Computed values

## Co2SrGe2(001) surface [I4/mmm, no. 139], top layer a half-occupied layer of Sr, then Ge
DFT-r2SCAN results
vertical relaxation of surface strontium (negative towards the centre of the slab): -0.24 Å

## Zn4CdTe4S [Imm2, no. 44], Li substituting for Cd (Li_Cd)
r2SCAN+rVV10 with HSE06 band edges results
trap level E_t − E_v (−1/0): 0.05 eV
trap depth E_c − E_t (−1/0): 1.97 eV

## scandium orthoaluminate perovskite, interstitial O (O_i)
r2SCAN with HSE06 band edges results
remark: further charges may be stable
PL FWHM (300 K, electron capture, initial charge -1): 0.93 eV

## Ru3ScC [Pm-3m, no. 221]
DFT-r2SCAN results
V/N: 13.3 Å³ per atom

## ilmenite-type ZnSnO3 [R-3], Ni on Sn's site
r2SCAN with HSE06 band edges results
remark: further charges may be stable
unpaired-spin count for q = 0: 0.00
unpaired-spin count for q = -1: 1
unpaired-spin count for q = -2: 2

## AlCs3Te3(10-1) surface [P2_1/c, no. 14], top layer Te, then Cs, Cs, Cs and Al
r2SCAN+rVV10 results
filled surface-state position with respect to the VB maximum: 0.23 eV
scalar surface stress ½ Tr f (positive if tensile): 0.0 N/m

## AgHg2BS4 [Pmn21], (010) surface, ending in 2 S over 2 Hg
DFT-r2SCAN results
vertical relaxation of surface sulfur (negative towards the centre of the slab): 0.13 Å

## double perovskite LuLiCs2Cl6(100) surface, top layer a half-occupied layer of Cs2Cl2, then LiLuCl4
r2SCAN+rVV10 results
specific surface energy: 0.34 J/m^2